Computed values

CdHgS2 in P3m1; GGA-PBEsol; bulk modulus B0: 61 GPa
GaB4N3As2 in R3m; PET-MAD-S 1.6 (machine-learned potential); bulk modulus B0: 188 GPa
bcc W; AM05; bulk modulus B0: 337 GPa; vs experiment: bulk modulus = 300 GPa (single crystal, from elastic constants)
Al4As2NSb in Pm; PET-OMat-S (machine-learned potential); bulk modulus B0: 70 GPa